Calculated properties

Task: estimate the LAK on r2SCAN geometries result for an O atom (bonded to 2 In and 1 Ga; 3.03 Å from the defect) at interstitial H (charge +1; as a hydroxyl; nearest metals Zn at 2.3 Å, In at 2.5 Å, In at 2.6 Å, Ga at 2.8 Å and Zn at 3.0 Å) in glassy InGaZnO4 (remark: such values missed their lab check; a learned potential made the glass).
Answer: quadrupole coupling C_Q of ¹⁷O 4.58 MHz